Relaxed structures from a DFT study of an adlayer of Cp on Si-terminated Mo5Si3(110)

They can include metastable forms and reference structures, such as a clean host or a free molecule. Learned potentials proposed many of the starting structures, and made any amorphous part.

A slab (C40H40Mo50Si40), relaxed in rev-vdW-DF2 with the first 35 atoms held:
170
Lattice="14.0363 0 0 -6.6495 11.9353 0 0 0 25" pbc="T T F"
Si 1.071 0.597 6
Si 3.213 1.79 6
Si 5.356 2.984 6
Si 7.498 4.177 6
Si 9.64 5.371 6
Si -2.254 6.564 6
Si -0.111 7.758 6
Si 2.031 8.951 6
Si 4.173 10.145 6
Si 6.316 11.339 6
Mo 5.286 0.589 7.01
Mo 10.893 0.604 7.01
Mo 1.141 2.991 7.01
Mo 9.571 2.977 7.01
Mo -0.181 5.364 7.01
Mo 5.425 5.378 7.01
Mo -4.326 7.765 7.01
Mo 4.104 7.751 7.01
Mo -5.648 10.138 7.01
Mo -0.042 10.152 7.01
Si 8.089 0.597 7.129
Si -1.662 2.984 7.129
Si 2.622 5.371 7.129
Si 6.907 7.758 7.129
Si -2.845 10.145 7.129
Mo 2.634 0.311 8.058
Mo -0.491 0.882 8.058
Mo 6.918 2.699 8.058
Mo 3.793 3.269 8.058
Mo -2.833 5.086 8.058
Mo 8.078 5.656 8.058
Mo 1.451 7.473 8.058
Mo -1.674 8.043 8.058
Mo 5.736 9.86 8.058
Mo 2.611 10.43 8.058
Si 1.624 2.175 9.349
Mo 9.142 1.208 9.382
Si 4.817 1.369 9.387
Mo 11.304 2.392 9.38
Si 9.115 3.816 9.372
Si 5.894 4.584 9.39
Mo 1.546 4.783 9.405
Mo 3.681 5.964 9.411
Si -0.637 6.164 9.388
Si 10.158 6.94 9.386
Mo 5.836 7.173 9.408
Mo 7.969 8.356 9.406
Si 3.631 8.569 9.403
Si 0.447 9.328 9.372
Mo -3.903 9.559 9.406
Mo -1.757 10.726 9.402
Si -6.093 10.939 9.397
Si 4.689 11.707 9.354
Mo 7.057 0.008 9.542
Mo -0.625 3.566 9.513
Mo -0.494 0.944 10.674
Mo 6.884 2.625 10.737
Mo 3.832 3.284 10.728
Mo -1.703 8.01 10.736
Mo 2.658 0.306 10.832
Mo -2.811 5.055 10.814
Mo 8.065 5.667 10.804
Mo 1.446 7.468 10.843
Mo 5.742 9.852 10.788
Mo 2.606 10.502 10.799
Mo 10.891 0.623 11.643
Mo 1.284 2.982 11.729
Mo 9.544 2.99 11.676
Si 2.619 5.361 11.7
Si 6.911 7.78 11.683
Si -2.828 10.142 11.684
Mo -0.106 5.388 11.818
Mo 5.4 5.438 11.814
Mo 4.125 7.75 11.831
Mo 9.652 7.785 11.779
Mo -0.132 10.021 11.759
Mo -5.617 10.117 11.85
Mo 5.226 0.566 11.855
Si 12.151 2.915 11.911
Si 8.269 0.73 11.951
Si 6.315 11.468 12.643
Si 7.485 4.072 12.716
Si 1.019 0.619 12.773
Si 5.361 3.031 12.777
Si -2.293 6.581 12.759
Si 2.034 9.003 12.802
Si 3.249 1.857 12.913
Si -0.192 7.728 12.926
Si 4.204 10.156 12.92
Si 9.64 5.345 12.965
C 0.091 3.724 13.427
C -0.164 11.439 13.466
H 1.114 3.149 13.593
H -0.212 10.269 13.633
H 4.415 7.605 13.728
H 9.341 7.901 13.686
C 7.772 0.199 13.803
C -1.183 3.008 13.753
C 4.754 6.478 13.803
C -4.876 9.051 13.816
H 12.924 1.933 13.969
H 1.985 11.493 14.026
C 0.081 4.952 14.146
C 5.443 0.173 14.182
H 6.917 6.965 14.154
H -2.71 9.561 14.246
H 1.017 5.437 14.404
H -2.125 11.578 14.433
H 2.776 5.639 14.531
C 6.029 6.479 14.536
H 7.018 8.805 14.542
C -3.738 9.566 14.606
H 5.771 10.394 14.642
C 3.829 5.808 14.737
C 1.432 0.741 14.817
C 7.424 1.161 14.849
C 2.739 1.495 14.847
C -1.834 3.829 14.78
H 8.329 6.118 14.779
C 8.025 9.135 14.764
C 9.267 5.548 14.914
C 0.349 7.868 14.867
C 1.638 8.653 14.893
C 4.674 10.359 14.867
H -5.179 11.592 14.947
H 10.951 0.681 14.97
C -1.101 4.958 15
C 6.077 1.169 15.051
H 2.564 8.095 15.085
H 3.569 0.89 15.226
H 0.464 6.844 15.228
H 11.259 3.575 15.262
H 8.164 1.759 15.374
H 8.258 3.579 15.401
H -3.494 7.329 15.547
C 4.34 11.668 15.509
C -0.596 8.657 15.649
C 0.536 1.458 15.672
C 2.462 2.67 15.661
C 8.94 4.352 15.736
H -1.347 5.73 15.723
C 1.368 9.805 15.704
H 5.548 1.8 15.768
H 3.185 3.464 15.826
C 5.88 5.86 15.754
C 10.145 6.351 15.807
H -1.633 8.373 15.82
H -0.471 1.128 15.932
C 4.51 5.458 15.881
H 4.813 8.318 15.9
C -4.162 9.903 15.866
C 4.571 9.377 15.981
C 8.455 9.65 15.96
H 2.093 10.565 15.975
C 1.163 2.624 16.146
C 0.023 9.805 16.115
H 6.664 5.689 16.49
H -3.543 10.312 16.666
H -0.443 10.59 16.709
H 0.691 3.374 16.781
H 4.094 4.963 16.758
H 7.825 9.857 16.825
C 4.126 11.463 16.839
C 9.531 4.465 16.956
C 10.281 5.709 17
C 4.285 10.049 17.133
H 10.526 0.297 17.572
H 9.449 3.752 17.777
H -3.188 6.069 17.859
H 4.199 9.603 18.124

A slab (C40H40Mo50Si40), relaxed in rev-vdW-DF2 with the first 35 atoms held:
170
Lattice="14.0363 0 0 -6.6495 11.9353 0 0 0 25" pbc="T T F"
Si 1.071 0.597 6
Si 3.213 1.79 6
Si 5.356 2.984 6
Si 7.498 4.177 6
Si 9.64 5.371 6
Si -2.254 6.564 6
Si -0.111 7.758 6
Si 2.031 8.951 6
Si 4.173 10.145 6
Si 6.316 11.339 6
Mo 5.286 0.589 7.01
Mo 10.893 0.604 7.01
Mo 1.141 2.991 7.01
Mo 9.571 2.977 7.01
Mo -0.181 5.364 7.01
Mo 5.425 5.378 7.01
Mo -4.326 7.765 7.01
Mo 4.104 7.751 7.01
Mo -5.648 10.138 7.01
Mo -0.042 10.152 7.01
Si 8.089 0.597 7.129
Si -1.662 2.984 7.129
Si 2.622 5.371 7.129
Si 6.907 7.758 7.129
Si -2.845 10.145 7.129
Mo 2.634 0.311 8.058
Mo -0.491 0.882 8.058
Mo 6.918 2.699 8.058
Mo 3.793 3.269 8.058
Mo -2.833 5.086 8.058
Mo 8.078 5.656 8.058
Mo 1.451 7.473 8.058
Mo -1.674 8.043 8.058
Mo 5.736 9.86 8.058
Mo 2.611 10.43 8.058
Mo 9.153 1.183 9.404
Si 4.819 1.366 9.368
Si 1.611 2.184 9.351
Mo 11.318 2.375 9.4
Si 9.124 3.808 9.376
Si 5.919 4.598 9.373
Mo 1.545 4.79 9.395
Mo 3.686 5.977 9.391
Si -0.637 6.17 9.375
Si 10.132 6.931 9.385
Mo 5.834 7.184 9.416
Mo 7.962 8.36 9.418
Si 3.639 8.598 9.434
Si 0.45 9.343 9.37
Mo -3.92 9.561 9.396
Mo -1.768 10.727 9.409
Si 7.908 10.943 9.411
Si 4.695 11.691 9.379
Mo 7.057 0.006 9.548
Mo -0.628 3.576 9.518
Mo -0.462 0.976 10.739
Mo 6.908 2.616 10.718
Mo 3.838 3.299 10.674
Mo -1.72 8.03 10.696
Mo 2.626 0.303 10.788
Mo -2.809 5.043 10.815
Mo 8.065 5.662 10.808
Mo 1.432 7.49 10.807
Mo 5.742 9.855 10.822
Mo 2.57 10.489 10.911
Mo 10.896 0.619 11.677
Mo 1.266 3.038 11.732
Mo 9.553 2.969 11.69
Si 2.625 5.382 11.659
Si 6.895 7.765 11.705
Si -2.869 10.141 11.687
Mo -0.183 10.066 11.745
Mo 5.221 0.563 11.82
Mo -0.089 5.395 11.783
Mo 5.4 5.414 11.783
Mo 9.658 7.812 11.786
Mo 4.083 7.716 11.872
Mo -5.609 10.147 11.87
Si 8.256 0.71 12.019
Si 12.175 2.917 11.971
Si 3.271 1.91 12.684
Si 5.369 3.024 12.74
Si 7.484 4.062 12.718
Si -2.294 6.597 12.744
Si 6.33 11.48 12.668
Si -0.269 7.768 12.777
Si 1.104 0.648 12.924
Si 4.222 10.102 12.943
Si 9.635 5.355 12.953
Si 1.963 8.919 12.955
C 0.167 3.858 13.505
C -0.323 11.461 13.511
H -0.366 10.3 13.631
H 1.154 3.263 13.661
H 9.321 7.888 13.685
C -1.133 3.156 13.799
C 4.702 6.229 13.803
H 4.138 7.255 13.781
C -4.874 9.042 13.813
C 7.621 0.212 13.865
H -1.042 2.11 14.129
H 2.912 4.85 14.161
C 0.153 5.097 14.212
H 1.801 11.489 14.159
C 5.283 0.176 14.256
H -2.698 9.465 14.328
H 1.035 5.688 14.448
C 3.891 5.196 14.488
H 6.677 7.07 14.501
H 6.991 8.866 14.459
H -2.336 11.66 14.461
C -3.743 9.519 14.64
C 5.886 6.35 14.668
C 8.003 9.137 14.735
H 5.751 10.556 14.688
C -1.809 4.019 14.769
H 8.306 6.116 14.761
H 10.587 0.616 14.894
C 1.311 0.773 14.915
C 7.259 1.179 14.901
C 9.252 5.555 14.896
C 4.666 10.381 14.881
C -1.063 5.144 14.996
C 1.729 8.98 14.964
H -4.804 11.747 15.048
C 5.908 1.169 15.112
H 3.129 2.134 15.227
H 11.271 3.777 15.229
H 2.459 9.76 15.233
H 8.283 3.557 15.345
H 7.99 1.768 15.447
H 2.986 7.114 15.41
C 2.104 1.89 15.502
H -0.08 10.279 15.539
C 4.054 11.619 15.452
H 13.273 0.093 15.61
C 4.558 4.755 15.608
H -3.487 7.323 15.556
C 2.076 7.672 15.593
C 0.427 9.322 15.613
C 0.054 0.799 15.715
C 8.945 4.338 15.697
C 5.793 5.471 15.722
H -1.31 5.946 15.686
H 5.374 1.779 15.84
C 10.135 6.348 15.799
C 8.414 9.621 15.948
C -4.198 9.849 15.892
H 5.04 8.402 15.967
C 4.634 9.411 16.01
H 4.212 3.975 16.286
C 1.376 2.503 16.478
H 6.548 5.319 16.492
C 1.095 7.3 16.457
C 0.074 8.329 16.475
C 0.103 1.82 16.614
H -3.589 10.222 16.717
H 7.771 9.838 16.8
C 3.717 11.382 16.751
C 9.538 4.436 16.917
C 10.278 5.685 16.979
H 1.703 3.351 17.082
H 1.084 6.386 17.052
H -0.811 8.332 17.114
C 4.102 10.027 17.103
H -0.682 2.085 17.322
H 9.894 0.159 17.428
H 9.471 3.705 17.724
H -3.184 6.031 17.839
H 3.974 9.577 18.087

A slab (C40H40Mo50Si40), relaxed in rev-vdW-DF2 with the first 35 atoms held:
170
Lattice="14.0363 0 0 -6.6495 11.9353 0 0 0 25" pbc="T T F"
Si 1.071 0.597 6
Si 3.213 1.79 6
Si 5.356 2.984 6
Si 7.498 4.177 6
Si 9.64 5.371 6
Si -2.254 6.564 6
Si -0.111 7.758 6
Si 2.031 8.951 6
Si 4.173 10.145 6
Si 6.316 11.339 6
Mo 5.286 0.589 7.01
Mo 10.893 0.604 7.01
Mo 1.141 2.991 7.01
Mo 9.571 2.977 7.01
Mo -0.181 5.364 7.01
Mo 5.425 5.378 7.01
Mo -4.326 7.765 7.01
Mo 4.104 7.751 7.01
Mo -5.648 10.138 7.01
Mo -0.042 10.152 7.01
Si 8.089 0.597 7.129
Si -1.662 2.984 7.129
Si 2.622 5.371 7.129
Si 6.907 7.758 7.129
Si -2.845 10.145 7.129
Mo 2.634 0.311 8.058
Mo -0.491 0.882 8.058
Mo 6.918 2.699 8.058
Mo 3.793 3.269 8.058
Mo -2.833 5.086 8.058
Mo 8.078 5.656 8.058
Mo 1.451 7.473 8.058
Mo -1.674 8.043 8.058
Mo 5.736 9.86 8.058
Mo 2.611 10.43 8.058
Mo 9.148 1.201 9.387
Si 4.822 1.382 9.395
Si 1.592 2.154 9.356
Mo 11.294 2.413 9.382
Si 9.111 3.82 9.374
Si 5.889 4.585 9.406
Mo 1.551 4.771 9.405
Mo 3.684 5.958 9.415
Si -0.637 6.154 9.393
Si -3.863 6.938 9.39
Mo 5.847 7.174 9.415
Mo 7.98 8.357 9.397
Si 3.661 8.559 9.374
Si 0.413 9.327 9.356
Mo -3.9 9.561 9.403
Mo -1.763 10.739 9.389
Si -6.088 10.958 9.409
Si 4.714 11.728 9.354
Mo 7.044 0.019 9.52
Mo -0.626 3.551 9.547
Mo 6.894 2.641 10.74
Mo -1.673 8.025 10.749
Mo 2.58 10.476 10.672
Mo 2.647 0.312 10.811
Mo 13.496 0.921 10.752
Mo 3.817 3.278 10.754
Mo -2.784 5.052 10.826
Mo 8.079 5.677 10.816
Mo 1.446 7.465 10.795
Mo 5.765 9.873 10.794
Mo 10.854 0.614 11.65
Mo 1.296 3.007 11.733
Mo 9.553 2.997 11.678
Si 2.644 5.371 11.717
Si 6.941 7.798 11.678
Si -2.812 10.159 11.667
Mo -0.066 5.447 11.844
Mo 4.124 7.747 11.782
Mo 9.678 7.797 11.775
Mo -0.116 10.046 11.756
Mo 5.214 0.58 11.874
Si 8.248 0.719 11.924
Mo 5.4 5.45 11.862
Mo -5.627 10.134 11.865
Si 12.16 2.888 11.965
Si 1.001 0.626 12.693
Si 7.498 4.078 12.725
Si 2.05 9.042 12.665
Si 4.076 10.203 12.716
Si 5.368 3.023 12.751
Si -2.256 6.595 12.761
Si 6.256 11.392 12.909
Si 3.198 1.8 12.987
Si 9.663 5.359 12.964
Si -0.104 7.774 13.02
C 0.167 3.811 13.444
C -0.152 11.442 13.491
H 1.168 3.237 13.633
H 4.62 7.832 13.656
H 9.538 7.988 13.69
H -0.231 10.286 13.665
C 7.815 0.165 13.775
C -1.098 3.077 13.757
C 4.792 6.684 13.81
C -4.759 9.124 13.769
H -0.899 2.035 14.043
H 2.006 11.427 14.009
H 7.006 6.926 14.102
C 5.492 0.225 14.207
C 0.148 5.045 14.157
H -2.629 9.781 14.175
H 1.089 5.496 14.455
C 6.068 6.614 14.546
H 7.184 8.749 14.491
C -3.66 9.765 14.518
H -2.087 11.673 14.492
H 2.731 6.245 14.628
C 8.143 9.195 14.701
C 7.516 1.173 14.793
C -1.767 3.904 14.776
H 8.261 5.989 14.758
C 3.8 6.268 14.816
C 5.84 11.442 14.847
C 9.268 5.556 14.905
C 6.176 1.228 15.031
C 2.956 1.744 14.978
C -1.052 5.039 15
C 0.249 7.927 15.018
H 11.612 1.615 15.105
C 11.522 0.555 15.297
H 3.717 1.047 15.344
H 8.284 1.776 15.265
H 11.318 3.666 15.25
H 2.419 8.568 15.251
H 5.644 9.189 15.317
H 6.824 11.585 15.329
H 1.244 0.315 15.38
H 8.505 3.493 15.436
H 4.003 3.726 15.357
H 0.44 6.905 15.357
C 1.371 8.827 15.382
C 5.214 10.185 15.367
C 1.612 1.334 15.455
C 3.122 3.113 15.521
H -3.745 7.505 15.522
H -1.925 8.117 15.641
H 5.686 1.887 15.748
H -1.322 5.805 15.721
C -0.928 8.542 15.67
C -4.117 10.168 15.747
C 9.081 4.351 15.757
C 5.851 6.188 15.832
C 10.034 6.482 15.781
C 8.527 9.825 15.859
C 4.434 5.998 16.003
C 0.874 9.873 16.12
C 4.122 10.503 16.128
C 3.903 11.924 16.071
C 1.058 2.358 16.173
C 1.994 3.464 16.205
C -0.548 9.699 16.288
H -3.535 10.672 16.519
H 1.442 10.697 16.546
H 9.749 0.526 16.573
H 6.614 6.018 16.591
H 0.085 2.348 16.666
H 1.813 4.415 16.706
H 3.536 9.791 16.705
H 7.893 10.02 16.723
H -1.195 10.382 16.837
H 3.957 5.671 16.926
C 9.65 4.563 16.975
C 10.247 5.888 16.987
H 9.651 3.866 17.813
H -3.279 6.339 17.839

A slab (C40H40Mo50Si40), relaxed in rev-vdW-DF2 with the first 35 atoms held:
170
Lattice="14.0363 0 0 -6.6495 11.9353 0 0 0 25" pbc="T T F"
Si 1.071 0.597 6
Si 3.213 1.79 6
Si 5.356 2.984 6
Si 7.498 4.177 6
Si 9.64 5.371 6
Si -2.254 6.564 6
Si -0.111 7.758 6
Si 2.031 8.951 6
Si 4.173 10.145 6
Si 6.316 11.339 6
Mo 5.286 0.589 7.01
Mo 10.893 0.604 7.01
Mo 1.141 2.991 7.01
Mo 9.571 2.977 7.01
Mo -0.181 5.364 7.01
Mo 5.425 5.378 7.01
Mo -4.326 7.765 7.01
Mo 4.104 7.751 7.01
Mo -5.648 10.138 7.01
Mo -0.042 10.152 7.01
Si 8.089 0.597 7.129
Si -1.662 2.984 7.129
Si 2.622 5.371 7.129
Si 6.907 7.758 7.129
Si -2.845 10.145 7.129
Mo 2.634 0.311 8.058
Mo -0.491 0.882 8.058
Mo 6.918 2.699 8.058
Mo 3.793 3.269 8.058
Mo -2.833 5.086 8.058
Mo 8.078 5.656 8.058
Mo 1.451 7.473 8.058
Mo -1.674 8.043 8.058
Mo 5.736 9.86 8.058
Mo 2.611 10.43 8.058
Si 1.606 2.179 9.347
Mo 9.143 1.196 9.395
Si 4.813 1.36 9.371
Mo 11.305 2.391 9.394
Si 9.114 3.812 9.374
Si 5.915 4.599 9.382
Mo 1.539 4.787 9.399
Mo 3.683 5.969 9.401
Si -0.653 6.169 9.4
Si -3.867 6.94 9.398
Mo 5.836 7.177 9.41
Mo 7.97 8.352 9.413
Si 3.632 8.567 9.409
Si 0.437 9.332 9.372
Mo -3.91 9.555 9.403
Mo -1.768 10.726 9.405
Si 7.914 10.939 9.401
Si 4.715 11.718 9.366
Mo 7.054 0.002 9.54
Mo -0.633 3.577 9.53
Mo -0.475 0.967 10.729
Mo 6.89 2.61 10.716
Mo 3.829 3.296 10.676
Mo 2.624 0.303 10.789
Mo -2.803 5.052 10.827
Mo 8.062 5.657 10.811
Mo 1.437 7.475 10.813
Mo -1.689 8.026 10.773
Mo 5.735 9.853 10.802
Mo 2.589 10.497 10.782
Mo 10.868 0.605 11.665
Mo 1.271 3.04 11.716
Mo 9.539 2.97 11.681
Si 2.618 5.373 11.676
Si 6.887 7.761 11.693
Si -2.861 10.133 11.688
Mo 5.225 0.543 11.822
Mo -0.098 5.438 11.848
Mo 5.398 5.416 11.812
Mo 4.116 7.72 11.838
Mo 9.648 7.8 11.792
Mo -0.142 10.052 11.768
Si 12.154 2.893 11.944
Mo -5.636 10.15 11.853
Si 8.236 0.708 12.029
Si 3.269 1.897 12.695
Si 5.349 3.023 12.745
Si 7.479 4.044 12.71
Si 2.033 9.02 12.711
Si 6.31 11.465 12.662
Si -2.286 6.584 12.767
Si 1.084 0.65 12.906
Si 9.648 5.361 12.949
Si 4.16 10.14 12.928
Si -0.131 7.776 13.029
C 0.137 3.776 13.472
C -0.331 11.44 13.539
H 1.146 3.226 13.645
H 9.256 7.92 13.677
H -0.352 10.283 13.685
C -1.132 3.025 13.756
C 4.662 6.283 13.838
H 4.198 7.347 13.809
C -5.039 9.064 13.784
C 7.607 0.207 13.881
H -1.014 1.967 14.029
C 5.258 0.173 14.237
C 0.076 5.001 14.203
H 1.774 11.473 14.197
H 2.753 5.112 14.252
H 6.815 8.721 14.326
H -2.951 9.699 14.374
H 0.984 5.521 14.5
H 6.738 6.914 14.48
H -2.356 11.654 14.451
C 3.764 5.361 14.563
C 7.789 9.069 14.649
H 8.15 5.734 14.708
C 5.882 6.278 14.664
C -3.997 9.631 14.661
H 5.641 10.411 14.718
C -1.818 3.816 14.774
C 1.228 0.829 14.894
C 7.218 1.193 14.897
C 9.207 5.434 14.876
C 4.537 10.324 14.861
H 10.675 0.615 14.964
C -1.133 4.965 15.025
C 0.069 7.918 15.027
H -4.787 11.864 15.035
C 5.865 1.188 15.081
H 2.867 2.397 15.232
H 8.848 3.23 15.224
H 11.293 3.512 15.254
H 0.313 6.909 15.373
H 2.174 8.708 15.39
H 7.918 1.802 15.458
C 1.891 2.009 15.522
H -2.146 7.943 15.532
C 1.104 8.873 15.485
C 4.032 11.588 15.478
H -4.128 7.473 15.64
C -1.185 8.438 15.626
H 6.629 11.838 15.552
C -0.021 0.684 15.695
C 9.176 4.167 15.655
C 4.415 4.846 15.659
C 5.73 5.413 15.723
H 5.316 1.815 15.784
H -1.414 5.709 15.767
C 9.794 6.411 15.831
H 4.674 8.263 15.858
C 4.358 9.304 15.932
C 8.105 9.57 15.883
C -4.53 9.909 15.894
C 0.509 9.859 16.224
C -0.911 9.592 16.301
H 4.006 4.115 16.357
C 1.118 2.477 16.543
H 6.492 5.176 16.465
C -0.071 1.653 16.649
H 7.411 9.716 16.71
H -4 10.334 16.747
H 1.015 10.693 16.705
H -1.631 10.214 16.834
C 3.637 11.326 16.753
C 9.641 4.394 16.913
C 10.028 5.79 17.02
C 3.861 9.919 17.041
H 1.356 3.324 17.187
H -0.873 1.792 17.374
H 9.882 0.117 17.459
H 9.736 3.652 17.706
H 10.419 6.266 17.92
H 3.658 9.438 17.998

A slab (C50H50Mo50Si40), relaxed in rev-vdW-DF2 with the first 35 atoms held:
190
Lattice="14.0363 0 0 -6.6495 11.9353 0 0 0 25" pbc="T T F"
Si 1.071 0.597 6
Si 3.213 1.79 6
Si 5.356 2.984 6
Si 7.498 4.177 6
Si 9.64 5.371 6
Si -2.254 6.564 6
Si -0.111 7.758 6
Si 2.031 8.951 6
Si 4.173 10.145 6
Si 6.316 11.339 6
Mo 5.286 0.589 7.01
Mo 10.893 0.604 7.01
Mo 1.141 2.991 7.01
Mo 9.571 2.977 7.01
Mo -0.181 5.364 7.01
Mo 5.425 5.378 7.01
Mo -4.326 7.765 7.01
Mo 4.104 7.751 7.01
Mo -5.648 10.138 7.01
Mo -0.042 10.152 7.01
Si 8.089 0.597 7.129
Si -1.662 2.984 7.129
Si 2.622 5.371 7.129
Si 6.907 7.758 7.129
Si -2.845 10.145 7.129
Mo 2.634 0.311 8.058
Mo -0.491 0.882 8.058
Mo 6.918 2.699 8.058
Mo 3.793 3.269 8.058
Mo -2.833 5.086 8.058
Mo 8.078 5.656 8.058
Mo 1.451 7.473 8.058
Mo -1.674 8.043 8.058
Mo 5.736 9.86 8.058
Mo 2.611 10.43 8.058
Mo 7.016 0.011 9.396
Mo 9.154 1.196 9.399
Si 4.807 1.391 9.409
Si 1.625 2.182 9.39
Mo 11.3 2.399 9.396
Mo -0.598 3.584 9.399
Si 9.092 3.78 9.407
Si 5.91 4.568 9.389
Mo 1.549 4.785 9.396
Mo 3.687 5.969 9.4
Si -0.66 6.166 9.409
Si -3.842 6.957 9.39
Mo 5.833 7.172 9.396
Mo 7.971 8.358 9.399
Si 3.625 8.553 9.408
Si 0.443 9.342 9.389
Mo -3.919 9.56 9.397
Mo -1.78 10.744 9.4
Si 7.91 10.941 9.408
Si 4.727 11.73 9.389
Mo 2.622 0.281 10.829
Mo -0.493 0.898 10.771
Mo 6.908 2.668 10.828
Mo 3.789 3.281 10.773
Mo 11.191 5.057 10.83
Mo 8.075 5.671 10.771
Mo 1.441 7.442 10.828
Mo -1.677 8.057 10.772
Mo 5.725 9.831 10.829
Mo 2.607 10.443 10.772
Si 8.08 0.59 11.667
Si 12.364 2.979 11.667
Si 2.613 5.364 11.669
Si 6.897 7.753 11.666
Si -2.854 10.139 11.669
Mo 5.322 0.55 11.846
Mo 10.845 0.606 11.797
Mo 9.6 2.945 11.844
Mo 1.097 2.991 11.799
Mo -0.148 5.329 11.847
Mo 5.382 5.376 11.797
Mo 4.137 7.713 11.844
Mo 9.662 7.769 11.799
Mo -5.619 10.109 11.846
Mo -0.083 10.149 11.797
Si 3.225 1.815 12.724
Si 7.508 4.208 12.722
Si -2.246 6.596 12.722
Si 2.043 8.975 12.724
Si 6.323 11.375 12.72
Si 1.077 0.635 12.995
Si 5.365 3.015 12.982
Si 9.646 5.41 12.988
Si -0.102 7.79 12.991
Si 4.181 10.18 12.98
H 10.271 0.607 13.641
H 0.515 2.986 13.643
H 4.816 5.372 13.641
H 9.08 7.771 13.643
H -0.654 10.139 13.641
C 10.207 1.785 13.749
C 4.758 6.55 13.749
C 0.471 4.163 13.756
C 9.023 8.948 13.753
C -0.697 11.317 13.754
H 12.376 2.122 14.189
H 2.645 4.46 14.218
H 6.929 6.882 14.195
H -2.842 9.266 14.202
H 1.479 11.62 14.214
H 8.045 1.724 14.415
H -1.695 4.134 14.407
H 2.597 6.485 14.412
H 6.858 8.91 14.413
H -2.86 11.274 14.406
C 11.363 2.164 14.567
C 1.629 4.516 14.585
C 5.914 6.923 14.569
C -3.856 9.317 14.575
C 0.462 11.671 14.581
C 9.07 1.928 14.684
C -0.67 4.322 14.684
C 3.621 6.691 14.684
C 7.885 9.103 14.684
C -1.836 11.469 14.683
C 5.408 2.91 14.935
C 9.679 5.321 14.944
C -0.083 7.691 14.947
C 4.234 10.084 14.933
C 1.092 0.547 14.953
H 5.461 1.804 15.019
H 9.704 4.215 15.035
H -0.083 6.583 15.028
H 4.305 8.98 15.023
H -5.576 11.374 15.039
H 3.198 3.045 15.427
H 7.476 5.514 15.445
H -2.285 7.919 15.435
H 2.025 10.193 15.438
H 12.933 0.814 15.456
H 3.268 0.875 15.509
H 7.559 3.371 15.492
H -2.193 5.735 15.493
H 2.083 8.051 15.514
H 6.382 10.579 15.475
C -0.084 1.028 15.721
C 4.203 3.325 15.693
C 6.516 3.47 15.742
C 8.488 5.767 15.708
C -3.232 5.851 15.749
C -1.271 8.153 15.706
C 3.027 10.484 15.699
C 5.339 10.665 15.729
C 2.234 1.02 15.769
C 10.971 2.442 15.844
C 5.521 7.199 15.847
C 1.046 8.185 15.767
C 6.714 0.014 15.857
C 9.542 2.302 15.915
C -0.201 4.686 15.919
C 1.231 4.796 15.86
C 4.091 7.061 15.917
C 8.355 9.475 15.916
C -4.25 9.599 15.851
C -1.367 11.833 15.919
H 7.36 0.309 16.682
H 11.618 2.75 16.664
H 1.877 5.088 16.686
H 6.167 7.505 16.668
H -3.603 9.9 16.674
H 4.678 0.105 16.802
H 8.938 2.507 16.799
C 4.575 3.972 16.831
H -0.807 4.897 16.8
C 8.88 6.396 16.848
H 3.489 7.263 16.802
H 7.749 9.687 16.797
C 3.398 11.14 16.831
C 4.836 11.253 16.85
C 0.33 1.621 16.873
C 1.773 1.617 16.903
C 6.014 4.062 16.86
C 10.322 6.449 16.873
C -0.874 8.76 16.857
C 0.568 8.78 16.894
H 3.905 4.34 17.607
H 6.606 4.533 17.646
H 8.222 6.777 17.628
H -1.531 9.145 17.637
H 2.727 11.502 17.61
H 5.426 11.734 17.63
H -0.316 2.014 17.658
H 2.394 2.033 17.696
H -3.109 6.901 17.658
H 1.177 9.21 17.689
